Calculated properties

net deposition reaction Mo(PF3)6 (g) + 4 Si2Cl6 (g) -> MoSi2 (s) + 6 SiCl4 (g) + 6 PF3 (g) by rev-vdW-DF2 (remark: this method missed its lab check, putting depositions too far uphill) → electronic energy of reaction 1.29 eV, free energy change of the reaction at 200 °C, 1 bar of each gas -4.18 eV, free energy change of the reaction at 300 °C, 1 bar of each gas -5.20 eV, free energy change of the reaction at 400 °C, 1 bar of each gas -6.19 eV
the reaction Ni(iPr-amd)2(g) + SiH3Cl(g) → NiSi(s) + 2 CH3CH(CH3)NCHCH3(g) + 4/3 CH3CCH(g) + 2 HCN(g) + 10/3 H2(g) + HCl(g), iPr-amd: N,N'-diisopropylacetamidinate by optB88-vdW//rev-vdW-DF2 (remark: this method missed its lab check, putting depositions too far uphill) → electronic energy of reaction 6.58 eV, free energy change of the reaction at 200 °C, 1 bar of each gas -0.01 eV, free energy change of the reaction at 300 °C, 1 bar of each gas -1.17 eV, free energy change of the reaction at 400 °C, 1 bar of each gas -2.34 eV
the reaction NiCp(NO)(g) + 1/2 (CH3)3CNH2(g) → Ni(s) + 9/4 C2H4(g) + 3/2 HCN(g) + CO(g) by rev-vdW-DF2 (remark: this method missed its lab check, putting depositions too far uphill) → electronic energy of reaction 2.38 eV, free energy change of the reaction at 200 °C, 1 bar of each gas -0.50 eV, free energy change of the reaction at 300 °C, 1 bar of each gas -1.04 eV, free energy change of the reaction at 400 °C, 1 bar of each gas -1.57 eV
the reaction Ti(CH3)2Cp2(g) + 2/3 Si3H8(g) → TiSi2(s) + 4 CH3CCH(g) + 8/3 H2(g) by rev-vdW-DF2 (remark: this method missed its lab check, putting depositions too far uphill) → electronic energy of reaction 5.70 eV, free energy change of the reaction at 200 °C, 1 bar of each gas 1.78 eV, free energy change of the reaction at 300 °C, 1 bar of each gas 1.04 eV, free energy change of the reaction at 400 °C, 1 bar of each gas 0.30 eV
reaction 1/2 [Al(CH3)2Cl]2(g) + 1/4 [CuCl]4(g) → Cu(s) + Al(CH3)Cl2(g) + CH3(g) by r²SCAN+rVV10//rev-vdW-DF2 (remark: this method missed its lab check, putting depositions too far uphill) → electronic energy of reaction 1.06 eV, free energy change of the reaction at 200 °C, 1 bar of each gas 0.07 eV, free energy change of the reaction at 300 °C, 1 bar of each gas -0.11 eV, free energy change of the reaction at 400 °C, 1 bar of each gas -0.29 eV
reaction Pt(acac)2(g) + 3/4 CH3CH(CH3)OH(g) → Pt(s) + 7/4 Hacac(g) + 3/4 CH3C(CH3)O(g) + 3/8 C2H4(g) + 1/2 CO(g), Hacac: acetylacetone (enol), acac: acetylacetonate by RPBE//rev-vdW-DF2 (remark: this method missed its lab check, putting depositions too far uphill) → electronic energy of reaction -0.35 eV, free energy change of the reaction at 200 °C, 1 bar of each gas -1.95 eV, free energy change of the reaction at 300 °C, 1 bar of each gas -2.24 eV, free energy change of the reaction at 400 °C, 1 bar of each gas -2.53 eV
reaction 2 NiCp(NO)(g) + 5 [Al(CH3)2Cl]2(g) + 25/2 H2(g) → Ni2Al3(s) + 2 AlCp(g) + 5 Al(CH3)Cl2(g) + 15 CH4(g) + 2 NH3(g) + 2 H2O(g) by optB88-vdW//rev-vdW-DF2 (remark: this method missed its lab check, putting depositions too far uphill) → electronic energy of reaction -9.85 eV, free energy change of the reaction at 200 °C, 1 bar of each gas -12.34 eV, free energy change of the reaction at 300 °C, 1 bar of each gas -13.20 eV, free energy change of the reaction at 400 °C, 1 bar of each gas -14.00 eV